Compound & Symmetry & System & Method & Substitution energy [eV] \\
\hline
rock-salt HfC & Fm-3m & Re substituting for Hf, 1 in 16 & HSE06 & 3.52 \\